Crystal; Space group; System; Method; Remark; Result
Ba2AgIn7; No. 21; Zn_In center (site 1 of 5), substituted fraction x = 1/21; AM05; -; density of electronic states g(E) within roughly 0.4 eV on either side of the Fermi level 0.395 states/eV per atom
chalcostibite copper antimony disulfide; -; Ge_S center (3-fold site), substituted fraction x = 1/16; LDA; doubtful: it includes the strain energy of another functional's geometry; energy of substitution 2.01 eV